Formula, Case, Functional, Remark, Result
(0001)-oriented α-Al2O3 with a hydroxylated surface (15.3 bridging OH sites/nm²), "band of the bend of OH bonded to two Al (the 6th highest in wavenumber of 7 such; 3 modes per cell) at the reacting site before the step O-H* + (O)2MoF4* → (O)3MoF3* + HF (earlier: MoF6 binds at O-H and loses F as HF, then the grafted group loses F as HF to another O-H), cell covering 1.4 square nanometres", r²SCAN+rVV10, "such values missed their lab check in r2SCAN+rVV10; less sure, as it couples to atoms that were held", harmonic wavenumber (intensity-weighted mean) 693 cm-1
OH-terminated α-cristobalite SiO2(101) with 4.9 single Si-OH groups per nm², "band of the O-H stretch of hydrogen-bonded OH bonded to Si (the lower in wavenumber of 2 such; one mode per cell) at the reacting site before the step In-O-H* + HfCl4 → In-O-HfCl3* + HCl (earlier: InMe3 binds at O-H and loses Me as CH4, then H2O replaces the grafted group's Me with OH, releasing CH4 (twice)), cell covering 1.6 square nanometres", rev-vdW-DF2, such values missed their lab check in r2SCAN+rVV10, harmonic wavenumber 3215 cm-1